Q: What does rVV10 give for lithium replacing copper in orthorhombic CuSiO3 (Pmma) (1 out of 8) (remark: not the ground state)?
A: The substitution energy is -2.4 eV.

Task: estimate the DFT (PBEsol) result for Pb substituting for Zr (8-fold site) in Zr5Ge3O (P-31m) (1 in 30).
Answer: substitution energy 3.6 eV

Task: estimate the SevenNet-0 (machine-learned potential) result for bismuth replacing molybdenum (next to 2 S and 4 Te) in monoclinic TiMo3S2Te6 (Pm) (1 out of 6) (remark: doubtful: it includes the strain energy of another functional's geometry).
Answer: substitution energy 1.8 eV

Task: estimate the r2SCAN+rVV10 result for chromium replacing iron (next to 8 Fe) in D03 Fe3Ga (1 out of 24).
Answer: substitution energy 1.1 eV

Task: estimate the DFT (PBEsol) result for chlorine replacing oxygen (site 3 of 3) in monoclinic Y2ZrO5 (C2/c) (1 out of 20).
Answer: substitution energy 4.1 eV

Task: estimate the PET-OMat-S+D3(BJ) (machine-learned potential) result for bismuth replacing antimony (site 2 of 3) in trigonal SbS (P-3m1) (1 out of 18).
Answer: substitution energy -0.3 eV

Q: What does HSE06 hybrid DFT give for S substituting for O in BaB2GeO6 (R-3) (1 in 24)?
A: The substitution energy is 4.0 eV.

Q: What does PBEsol+D3(BJ) give for nitrogen replacing carbon (next to 4 Si) in orthorhombic SnSi5C6 (C222) (1 out of 12) (remark: doubtful: it includes the strain energy of another functional's geometry)?
A: The substitution energy is -1.1 eV.